Calculated properties

ZnInGaO4 (space group R3m), Sc on Zn's site, ordered model, charge +1, no free-carrier scattering, 1e20 defects/cm³
functional: HSE06 (partly with r²SCAN force constants) + T-matrix and Boltzmann transport
remark: the same calculation in r2SCAN missed its lab check on dopants that give free carriers; the defect's scattering is probably a little low; the real, disordered material conducts heat much less well
lattice thermal conductivity at 300 K (along c): 17.3 W/(m K)

amorphous In-Ga-Zn oxide (In:Ga:Zn = 5:1:3), Zn atom (bonded to 4 O; 3.21 Å from the defect) at an O vacancy holding one H (charge -1; as H on metal; the missing O was bonded to 2 In, 1 Ga and 1 Zn; nearest metals Ga at 1.8 Å, In at 2.1 Å, In at 2.2 Å, Zn at 2.2 Å and In at 3.5 Å)
functional: r2SCAN
remark: not checked against measurements; a learned potential made the glass; it may ionize in a larger cell; metals trap two of the electrons, and in HSE06 such forms are almost never as stable as charge +1; without the cell's charged background, about 0.2 eV higher per unit of positive charge; with the core hole its sign may differ
initial-state Zn 1s binding-energy shift (relative to its element's mean in the defect-free film): -0.07 eV
initial-state Zn 1s binding-energy shift (relative to the same atom without the defect): 0.03 eV

perovskite CaTiO3 with 2 Na for Ca and 2 Ta for Ti in 8 formula units, one quasi-random cell, stress-free, space group P1, pseudocubic axes a ≤ b ≤ c, single domain at 0 K and fixed strain
functional: r²SCAN+rVV10 with PBEsol's Born charges and ε∞
remark: this method missed its lab check; the perovskite cell's tilts and polarity may come from its cation order; the cell is polar, so this may be a frozen ferroelectric's response; its force constants are noisier than usual; r2SCAN+rVV10 overestimates undoped CaTiO3's permittivity
lowest principal static permittivity: 58.1
middle principal static permittivity: 154
highest principal static permittivity: 291

interstitial B at the Si-terminated NiSi₂(111)/Ta-terminated WC-type TaN(0001) coincidence interface, area per solute 0.88 nm², supercell with 7:12 surface cells, rotation angle 10.9°, in-plane strains in TaN of -1% and -1%
functional: r2SCAN
remark: not checked against measurements; an idealized interface, with no sites tried inside the TaN
segregation energy from an interstitial site in bulk NiSi2 (negative if bound) (most stable site): -3.44 eV

cyclo[CCH2CH2CHCCH2CHCH] adsorbed on Rh(100)
functional: rev-vdW-DF2
remark: this method missed its lab check
formation energy (against CH4(g) and H2(g)): 6.21 eV

theta-Al₂O₃, nitrogen–hydrogen complex (N_O–Hᵢ), charge +1, spin 1/2, on the O site with 3 Al at a mean 1.79 Å, about C1 symmetry, nucleus: Al with 5 O at 1.87 to 2.03 Å and 1 N at 1.91 Å, 1.91 Å from the atom with the most spin
functional: PBEsol on HSE06 geometries
remark: this charge is never the stable one; the isotropic part lacks core polarization
isotropic ²⁷Al hyperfine coupling a: -25.8 MHz
axial ²⁷Al hyperfine coupling b (A∥ = a + 2b): 0.82 MHz

GaAs (space group F-43m), Ti on Ga's site at the Ga core of the 90° Shockley partial, Burgers vector 1/6⟨112⟩, line along ⟨110⟩, glide plane (111), core structure: glide set, with the double-period reconstruction, one defect per 16.0 Å of line
functional: r2SCAN
remark: this method missed its lab check in Si
binding energy to the dislocation (positive if they attract, charge 0): 0.48 eV
binding energy to the dislocation (positive if they attract, charge +1): 0.61 eV

a bilayer of SnSSe (S-Sn-Se from the bottom) on SnSSe (Se-Sn-S from the bottom) midway between AcB CaB and AcB AbC stacking, sites lettered from the bottom, anions in capitals
functional: HSE06-D3(BJ) on r²SCAN+rVV10 geometries
remark: not checked against measurements; sensitive to the layer spacing, which this method didn't relax
energy relative to AcB CaB stacking: 29.13 meV per unit cell

pristine p(2×2)-reconstructed Si(100) with buckled dimers, C atom (in C8H21N2Si; bonded to N and 3 C; C-N 1.48 Å, C-C 1.53 Å) of reacted SiH2(NHtBu)2 (split into C8H21N2Si (on Si) and H (on Si)), adsorbed at an areal density of 0.42/nm²
functional: HSE06 ΔSCF on r²SCAN+rVV10 geometries
remark: not checked against measurements; other products may be lower
core-level C 1s binding-energy shift (relative to C bonded to N and 3 C in gaseous SiH2(NHtBu)2): 0.16 eV

amorphous indium gallium zinc oxide with an atomic ratio of In:Ga:Zn = 2:2:1, hydroxyl's O at interstitial H (charge +1)
functional: HSE06 ΔSCF on r²SCAN geometries
remark: a learned potential made the glass; without the cell's charged background, about 0.2 eV higher per unit of positive charge; some sites include a lasting rearrangement of the glass
core-level O 1s binding-energy shift (relative to its element's mean in the defect-free film, mean over 33 sites): 1.38 eV
core-level O 1s binding-energy shift (relative to its element's mean in the defect-free film, lowest of 33 sites): 0.31 eV
core-level O 1s binding-energy shift (relative to its element's mean in the defect-free film, highest of 33 sites): 2.29 eV

elementary step CH₂NCHCH* + * → CHCHN* + CH₂* on Al-terminated Ni₂Al₃(101̄1)
functional: RPBE//rev-vdW-DF2
remark: not checked against measurements
reaction energy (each species adsorbed separately): -0.80 eV

2H-WS2 (space group P63/mmc), C on S's site next to a vacancy of W, 2H polytype, at the measured lattice, charge -2, C1 symmetry, local vibrational mode: the highest of 4
functional: HSE06
harmonic wavenumber: 817 cm-1

amorphous indium gallium zinc oxide with an atomic ratio of In:Ga:Zn = 2:1:2, Ga atom (bonded to 4 O; 2.92 Å from the defect) at interstitial H (charge -1; as H on metal; nearest metals Zn at 1.6 Å, Ga at 2.9 Å, In at 3.0 Å, Zn at 3.0 Å and In at 3.5 Å)
functional: r2SCAN
remark: not checked against measurements; a learned potential made the glass; usually not the lowest form at this charge; without the cell's charged background, about 0.2 eV higher per unit of positive charge; with the core hole its sign may differ
initial-state Ga 1s binding-energy shift (relative to its element's mean in the defect-free film): 0.07 eV
initial-state Ga 1s binding-energy shift (relative to the same atom without the defect): 0.09 eV

glassy Hf₂Si₂O₅N₂, one H2 molecule, at one cell's bottleneck, in a ring of 3 Hf, 4 Si, 3 N and 4 O atoms, centred 1.86 Å from the nearest atom of the undisturbed glass, closest contact H to O 2.13 Å
functional: transition-state theory on r²SCAN+rVV10
remark: not checked against measurements; a learned potential made the glass; uncertain by an order of magnitude or more; a real film may be far more permeable
log10 of the permeability in mol/(m s Pa) (that cell's, dilute gas, 25 °C): -27.7
log10 of the permeability in mol/(m s Pa) (that cell's, dilute gas, 200 °C): -22.4
log10 of the permeability in mol/(m s Pa) (that cell's, dilute gas, 400 °C): -19.6
log10 of the permeability in mol/(m s Pa) (that cell's, dilute gas, 900 °C): -16.7

anatase TiO2 with 2 Nd for Ti and 1 O vacancy in 16 formula units, lowest arrangement found, stress-free, space group Pm, the ideal anatase cell's axes a ≤ b
functional: LDA
remark: the same calculation in PBEsol on the r2SCAN+rVV10 structure missed its lab check; the anatase cell is partly reconstructed; functionals give different space groups
optical permittivity along a: 6.48
optical permittivity along b: 6.10
optical permittivity along c: 5.81

hydroxylated rutile SnO₂(110) with 4.7 terminal OH and 4.7 bridging OH per nm², reaction O-H* + Sn(dmamp)2 → O-Sn(dmamp)* + Hdmamp (first ligand exchange; dmamp = 1-dimethylamino-2-methyl-2-propoxo), slab model with a 1.29 nm² lateral cell
functional: transition-state theory on rev-vdW-DF2//r²SCAN+rVV10
remark: r2SCAN+rVV10 missed its lab check on barriers; a lower path may exist; crowded by its periodic images; sensitive to the slab's thickness
log10 of the rate constant of crossing the barrier in s⁻¹ (from the adsorbed state, 100 °C): 7.1
log10 of the rate constant of crossing the barrier in s⁻¹ (from the adsorbed state, 200 °C): 8.4
log10 of the rate constant of crossing the barrier in s⁻¹ (from the adsorbed state, 300 °C): 9.2
log10 of the rate constant of crossing the barrier in s⁻¹ (from the adsorbed state, 400 °C): 9.8

reaction Al(Me-amd)I2* → AlI2* + Me-amd* on Al/Cu-terminated θ-CuAl2(101), Me-amd: N,N'-dimethylacetamidinate
functional: harmonic transition-state theory on RPBE//rev-vdW-DF2
log10 of the forward rate constant in s⁻¹ (200 °C): 9.2
log10 of the forward rate constant in s⁻¹ (300 °C): 9.8
log10 of the forward rate constant in s⁻¹ (400 °C): 10.3
log10 of the reaction probability per collision from the gas (300 °C): -9.8

amorphous oxide of In and Ga in the atomic ratio 1:2, In atom (bonded to 6 O; 2.80 Å from the defect) at interstitial H (charge +1; as a hydroxyl; nearest metals Ga at 2.4 Å, Ga at 2.5 Å, In at 2.5 Å, Ga at 2.6 Å and In at 2.8 Å)
functional: r2SCAN
remark: not checked against measurements; a learned potential made the glass; without the cell's charged background, about 0.2 eV higher per unit of positive charge; with the core hole its sign may differ
initial-state In 1s binding-energy shift (relative to its element's mean in the defect-free film): 0.48 eV
initial-state In 1s binding-energy shift (relative to the same atom without the defect): 0.39 eV

amorphous oxide of In and Zn in the atomic ratio 2:1, O atom (bonded to 3 In and 1 Zn; 3.27 Å from the defect) at interstitial H (charge +1; as a hydroxyl; nearest metals In at 2.7 Å, In at 2.8 Å, Zn at 2.8 Å, In at 2.9 Å and In at 3.1 Å)
functional: r2SCAN
remark: such values missed their lab check; a learned potential made the glass
quadrupole coupling C_Q of ¹⁷O: -0.79 MHz
field-gradient asymmetry η: 0.18

cobalt at the coincidence interface joining Rh(111) to bcc Ta(110), solute coverage 1 atom per 0.75 nm², 6:5 coincidence cell, 19.5° rotation, Ta strained -0.4% and -2.4%
functional: r2SCAN
remark: this method missed its lab check; an idealized interface, with no sites tried inside the Ta; the host has moments that may be an artifact; the conductor would break within itself first
Rice-Wang change in the work of separation per solute atom (negative if embrittling) (solute on the Ta fracture surface): 0.08 eV
change in the work of separation per area (solute on the Ta fracture surface): 0.02 J/m²

non-polar orthorhombic HfO₂ (space group Pbcn) doped with 12.5 cat.% Cr and charge-balanced by oxygen vacancies on 3.12% of oxygen sites, fully relaxed Hf₂₈Cr₄O₆₂ supercell, one special quasi-random structure
functional: HSE06 on r²SCAN+rVV10 geometries
remark: not checked against measurements
calculated band gap (counting any defect levels): 3.6 eV

wurtzite AlN, antimony replacing nitrogen (SbN), charge -1, spin 1/2, about Cs symmetry, nucleus: Al with 4 N at 1.86 to 1.90 Å, 4.92 Å from the atom with the most spin, mean of 2 alike
functional: DD-PBE0 on HSE06 geometries
net spin on the atom (in its Voronoi cell): 0.011 electrons

amorphous In-Ga-Zn oxide (In:Ga:Zn = 3:1:1), In atom (bonded to 5 O at 2.06 to 2.17 Å), defect-free, quenched sample 5
functional: r2SCAN
remark: such values missed their lab check, which had only other elements; a learned potential made the glass; the sign means little, as η is near 1
quadrupole coupling C_Q of ¹¹⁵In: -181 MHz
field-gradient asymmetry η: 0.97

CH₃* → CH₂* + H* on CH₃-precovered Ru(101̄5) (7.4 CH₃/nm²), slab area 1.35 × 10⁻¹⁴ cm² per cell
functional: optB88-vdW//rev-vdW-DF2
remark: not checked against measurements
reaction energy (each species adsorbed separately): -0.11 eV